Computed values

Ba4SiAs4 (space group P-43n), (210) surface; r²SCAN+rVV10 (remark: may be polar); surface formation energy 0.72 J m⁻²
Bi₂MgO₅ (space group Pbca); HSE; ΔHf -1.35 eV/atom
Ca5Sb2Te2 (space group Cmce); HSE; theoretical Eg (direct) 1.32 eV; theoretical band-gap energy (incl. SOC) 1.13 eV; crystal density 4.08 g/cm^3; formation energy with respect to competing phases 27 meV per atom
AgCd₃₂Be₇Te₄₀ (space group I-4); r²SCAN+rVV10; magnetization M 0.00 μ_B/atom
ZrPtZn₅ (space group P4/mmm), (001) surface; r²SCAN; work function 4.15 eV
Hf3TiO8 (space group I-42m); G0W0 with the Bethe-Salpeter equation (from r²SCAN) (remark: estimated for the indirect exciton, with the direct one at 4.93 eV); theoretical Eg^opt (G0W0+BSE) 4.78 eV
VRh18Zn10B8 (space group P4/mbm); r²SCAN; crystal density 9.79 g/cm^3; formation energy with respect to competing phases 39 meV per atom; atomisation energy per atom 4.97 eV/atom; DOS at the Fermi level 0.28 per eV per atom
Zr₂TaC₃ (space group I4/mmm), iron at an interstitial site; r²SCAN; binding energy Eb of one inserted Fe atom -4.46 eV; relaxation volume of one Fe interstitial 18.0 Å³; M_tot(host cell + one Fe atom) − M_tot(host cell) 1.83 μB
Zr₄Al₃ (space group P6/mmm), (11-20) surface; r²SCAN; surface formation energy 1.95 J m⁻²
Zn₃BeSe₄ (space group I-42m), (102) surface; RPBE; RPBE-calculated hydrogen adsorption energy ΔE_H* 1.89 eV
GdCu₂ (space group Imma); r²SCAN; bulk modulus B 84 GPa
V₂OsC (space group P6₃/mmc); r²SCAN; atomic volume 11.4 Å3/atom
LaRh₆Ge₃Si (space group P-6m2); r²SCAN; square root of the Fermi-surface average of v_F² 4.21 10⁵ m/s; plasma frequency along the a axis 3.07 eV; b-axis plasma energy ħω_p 3.07 eV; plasma energy along the c direction 3.46 eV
Ti4Fe2O (space group Fd-3m); HSE; ΔHf -0.85 eV/atom
ThOs2Ge2 (space group I4/mmm); GGA-PBEsol; magnetization M 0.00 μ_B/atom
Ca₃Al₂O₆ (space group R3); HSE; theoretical E_gap 5.21 eV
CaSmGa (space group P6₃/mmc), (11-23) surface; r²SCAN; surface formation energy 0.96 J m⁻²
MgMnAlO₄ (space group Imma); r²SCAN; magnetization M 0.00 μ_B/atom
monoclinic GeP; r²SCAN; ΔHf -0.02 eV/atom [observed: formation enthalpy -21 kJ/mol (298.15 K)]
Sn3S4 (space group C2/m); evGW0 from r²SCAN; evGW0 direct band gap 0.86 eV
Cu₃AlS₄ (space group I-42m), (101) surface; r²SCAN; surface formation energy 0.68 J m⁻²
AgCd2InSe4 (space group I-42m); r²SCAN+rVV10; crystal density 5.66 g/cm^3; atomisation energy per atom 3.02 eV/atom
Ti3O5 (space group C2/m); GGA-PBEsol; magnetization M 0.00 μ_B/atom
Ca₂TiO₄ (space group I4/mmm); r²SCAN+rVV10; ΔHf -3.42 eV/atom